* SrSc2S4 in I422, no. 97, fixed SrAl2S4 cell: DFT-r2SCAN CBM effective mass 0.89 m_0
* Ba2PbS3 in P-3m1: WC CBM effective mass 0.33 m_0